First-principles data

Q: What does DFT (r2SCAN) give for a neutral Mg vacancy (8-fold site) in Mg4Cu5Zn (P4/mmm) (40-atom cell, from the pure elements)?
A: The E_form is 1.67 eV.

Task: estimate the r2SCAN+D4 result for the neutral antimony vacancy (site 2 of 6) in ordered In₀.₂₅Ga₀.₂₅Al₀.₅Sb (Amm2) (32-atom simulation cell, with respect to the elemental phases).
Answer: E_form 3.19 eV

Task: estimate the DFT-PBEsol result for a neutral Sc vacancy (next to 1 Bi, 2 Ge and 3 Te) in Sc8Ge3BiTe4 (R-3m) (32-atom cell, from the pure elements).
Answer: E_form 3.10 eV

Q: What does PET-OMat-S (machine-learned potential) give for the neutral titanium self-interstitial in CuTi₄Si₄ (C2/m) (27-atom simulation cell, with respect to the elemental phases)?
A: The E_form is 2.87 eV.

Task: estimate the MACE-MPA-0 (machine-learned potential) result for the neutral neptunium vacancy in NpS (Fm3̄m) (S-rich limit, 32-atom supercell).
Answer: E_form -1.52 eV

Q: What does BEEF-vdW give for the neutral carbon vacancy (site 2 of 4) in WSi₅C₆ (Pmm2) (48-atom simulation cell, with respect to the elemental phases) (remark: doubtful: it includes the strain energy of another functional's geometry)?
A: The E_form is 3.77 eV.

Task: estimate the N12 result for a neutral vanadium-on-iridium antisite in IrV₂Ti (P4₂/mmc) (32-atom simulation cell, with respect to the elemental phases) (remark: doubtful: it includes the strain energy of another functional's geometry).
Answer: E_form 2.38 eV

Q: What does PET-OMat-S (machine-learned potential) give for the neutral aluminum vacancy in AlIrLa (Pnma) (24-atom simulation cell, with respect to the elemental phases)?
A: The E_form is 1.96 eV.

Task: estimate the optB88-vdW result for the neutral molybdenum self-interstitial in MoNb₂Ta₂P₅ (P6̄m2) (30-atom simulation cell, with respect to the elemental phases) (remark: doubtful: it includes the strain energy of another functional's geometry).
Answer: E_form 6.58 eV

Task: estimate the SCAN+rVV10 result for a neutral Li interstitial in MgCd2Zn2O5 (I-4m2) (50-atom cell, from the pure elements) (remark: doubtful: it includes the strain energy of another functional's geometry).
Answer: E_form -1.44 eV

Q: What does AM05 give for a neutral P-on-In antisite in InGa3P4 (P-4m2) (32-atom cell, from the pure elements) (remark: doubtful: it includes the strain energy of another functional's geometry)?
A: The E_form is 2.13 eV.

Q: What does hybrid DFT (HSE06) give for the neutral carbon vacancy (site 1 of 3) in NbHf₄C₅ (C2/m) (30-atom simulation cell, with respect to the elemental phases) (remark: doubtful: it includes the strain energy of another functional's geometry)?
A: The E_form is 1.26 eV.

Task: estimate the PET-OMat-S (machine-learned potential) result for a neutral Al-on-Zr antisite in Sc2ZrAl6 (P6/mmm) (54-atom cell, from the pure elements).
Answer: E_form 1.47 eV

Q: What does r2SCAN+D3(BJ)-ATM+SOC give for the neutral zinc vacancy in In₃Zn₂ (P6₃/mmc) (Zn-rich limit, 30-atom supercell) (remark: doubtful: it includes the strain energy of another functional's geometry)?
A: The E_form is 0.45 eV.

Task: estimate the DFT (r2SCAN) result for the neutral oxygen vacancy (site 1 of 3) in Ti₃WO₈ (C2/m) (36-atom simulation cell, with respect to the elemental phases).
Answer: E_form 5.58 eV

Q: What does r2SCAN+rVV10 give for a neutral germanium-on-arsenic antisite in Cs₂GeAs₂ (Ibam) (30-atom simulation cell, with respect to the elemental phases) (remark: doubtful: it includes the strain energy of another functional's geometry)?
A: The E_form is 1.29 eV.